Simulation summary

AlSb, Mg-on-Al substitution (MgAl), charge -1 by HSE06 → distance from Mg to Sb (the 4 nearest Sb) 2.74 Å, stretching force constant between Mg and Sb (the 4 nearest Sb) 4.2 eV/Å²